Computed values

Q: What does r2SCAN+rVV10 on rev-vdW-DF2 geometries give for an ordered monolayer of the carboxylic acid C7H6O2 (R-COOH → RCOO* + ½ H2, R = phenyl) on pristine Cu(111) (packing density 4.55 molecules/nm², 2 per supercell) (remark: this kind of calculation missed its lab check; such changes were mostly too negative)?
A: The work function difference (coated minus uncoated) is -1.43 eV.